Calculated properties

Task: estimate the the bands' velocities (r²SCAN, with PBEsol's spin-orbit correction) result for Zr5Sn3B in P63/mcm (spin-orbit: if heavy).
Answer: bare plasma frequency from the r2SCAN functional, after any correction for spin-orbit effects 2.67 eV

Task: estimate the the bands' velocities (r²SCAN, with PBEsol's spin-orbit correction) result for Au3Rb3Zn4 in P-3m1, #164 (spin-orbit: if heavy).
Answer: bare plasma frequency from the r2SCAN functional, after any correction for spin-orbit effects 4.38 eV

Task: estimate the the bands' velocities (r²SCAN, with PBEsol's spin-orbit correction) result for CaIrSi in Pnma (spin-orbit: if heavy).
Answer: bare plasma frequency from the r2SCAN functional, after any correction for spin-orbit effects 3.02 eV

Q: What does the bands' velocities (r²SCAN, with PBEsol's spin-orbit correction) give for Rh3AlBi2 in P-62m (spin-orbit: if heavy)?
A: The bare plasma frequency from the r2SCAN functional, after any correction for spin-orbit effects is 4.67 eV.